{"formula": "Er1 Zn2", "sg": "Imma", "xc": "r2SCAN meta-GGA", "(ρλ)_max (worst transport axis) [×10⁻¹⁶ Ω m²]": 19.2}